Task: estimate the GGA-PBE result for a sheet of WSeS (+2.25% uniaxial strain along a shortest lattice vector) (remark: doubtful).
Answer: electron affinity 3.72 eV

Task: estimate the HSE06 result for hexagonal BrFMg (space group P63/mmc) (under uniaxial strain of +1.2% in the [1-100] direction).
Answer: calculated smallest direct gap 5.164 eV

Q: What does GGA-PBEsol give for monoclinic CoGeNiSi (space group P21) ((100) biaxial strain, ε = -1.5%)?
A: The density of states at the Fermi level is 0.453 states/eV per atom, the energy relative to the unstrained cell is 4.716 meV/atom and the mean in-plane stress, positive in tension is -4.364 GPa.

Task: estimate the GGA-PBE result for tetragonal Al2CoCu (space group P4/mmm) (remark: without LO-TO splitting).
Answer: highest zone-center phonon 356 cm-1